Simulation summary

Q: What does r2SCAN+rVV10 give for the (112) facet of Ba4GeTe2 [No. 122]?
A: The E_surf is 0.59 J/m^2.

Q: What does r²SCAN give for Al2SiU [No. 123]?
A: The bulk modulus B0 is 101 GPa.

Task: estimate the HSEsol result for Al31As16Bi2Sb15 [No. 1].
Answer: atomic volume 25.8 Å3/atom

Q: What does r²SCAN give for Ga2GePd5 [No. 55]?
A: The bulk modulus B0 is 147 GPa.

Q: What does r2SCAN+rVV10 give for Si2C2H [No. 156]?
A: The mass density is 2.65 g/cm³, the decomposition energy ΔEd (compound minus competing phases) is 30 meV/atom and the cohesive energy (E_coh) is 5.74 eV atom⁻¹.

Q: What does r2SCANh give for BiCa6Cu5LiP5 [No. 189]?
A: The theoretical band gap is 0.74 eV.

Task: estimate the r²SCAN result for LiMgO6TaTi [No. 146].
Answer: shear modulus 84 GPa and modulus of elasticity in tension 214 GPa

Task: estimate the r²SCAN result for Al2HfOs2 [No. 139].
Answer: atomic volume 15.1 Å3/atom

Q: What does r²SCAN give for the (110) facet of Ba16O23Pt8Se [No. 38]?
A: The E_surf is 1.63 J/m^2.

Q: What does r2SCAN+rVV10 give for Ba3O13Sn4Sr2 [No. 63]?
A: The enthalpy of formation is -2.60 eV atom⁻¹.

Q: What does r²SCAN give for Sr3P2O [P4/mbm]?
A: The net spin moment is 0.00 μ_B/atom.

Q: What does r2SCAN+rVV10 give for Pb2Se3Tl2 [No. 166]?
A: The enthalpy of formation is -0.56 eV atom⁻¹.

Task: estimate the r²SCAN result for Mg3Ga8Al2Sn3P16 [Pmn21].
Answer: shear modulus 42 GPa and modulus of elasticity in tension 107 GPa

Task: estimate the r²SCAN result for the (101) facet of BaLaNO3Si [No. 62] (remark: on (101), with the saddle 0.08 eV below the gas).
Answer: r2SCAN H2(g) dissociative chemisorption barrier 0 eV

Task: estimate the the study of doping limits (r2SCAN, against HSE06's band edges) result for Sr2NF [R-3m].
Answer: p-type Fermi-level pinning energy above the valence-band maximum 0.97 eV, EC − EF at the n-type doping limit 0.52 eV and lower of the n-type and p-type doping limits 0.52 eV

Q: What does r²SCAN give for βII-lithium orthovanadate?
A: The shear modulus is 36 GPa and the modulus of elasticity in tension is 93 GPa.

Q: What does r²SCAN give for BInTi3 [No. 221]?
A: The maximum local magnetic moment is 0.20 μB, the μ0M is 0.00 T, the Fermi-level spin polarization magnitude is 0.00 % and the min(E_non-FM) − EFM is -7 meV per magnetic atom.

Q: What does r²SCAN give for He_i in HfK2O3 [No. 62]?
A: The change in the cell's net magnetic moment due to a single helium interstitial is 0.00 μB.

Q: What does r²SCAN give for the (10-14) facet of As3LuZr2 [No. 166]?
A: The E_ads(H) from r2SCAN is -0.67 eV.

Q: What does r²SCAN give for the (0001) facet of PtRu3 [No. 166]?
A: The r2SCAN E_ads(H2O, molecular) is -0.24 eV.

Task: estimate the r²SCAN result for Y2W3O12 (yttrium tungstate) [No. 167].
Answer: mass density 4.10 g/cm³, decomposition energy ΔEd (compound minus competing phases) 17 meV/atom and cohesive energy (E_coh) 6.74 eV atom⁻¹
Measurements on Y2W3O12 (Pbcn) find a density of 4.4 g/cm³.

Task: estimate the r²SCAN result for C2NTi3 [No. 164].
Answer: atomic volume 10.0 Å3/atom

Task: estimate the r²SCAN result for MgCrO4 [P63mc].
Answer: mass density 3.21 g/cm³, decomposition energy ΔEd (compound minus competing phases) 62 meV/atom and cohesive energy (E_coh) 4.98 eV atom⁻¹

Q: What does HSE give for Al3CaLaS7 [No. 4]?
A: The theoretical band gap is 3.80 eV.